r2SCAN+rVV10 gives Cs3NaS8U3 (R-3m, No. 166) a net magnetic moment of 0.4 μB per atom.